formula	method	γ_int [J m⁻²]
Pt2Si contact on InP(100)	r2SCAN	0.839